Computed values

phosphorus diffusion in bulk face-centered cubic copper | RPBE (remark: the same calculation in r2SCAN missed its lab check) | energy of the substitutional P above the most stable state of P there: 0.00 eV | energy of the pair of substitutional P and a vacancy on Cu sites above the most stable state of P there: 0.78 eV | energy of the P interstitial or interstitialcy above the most stable state of P there: 1.87 eV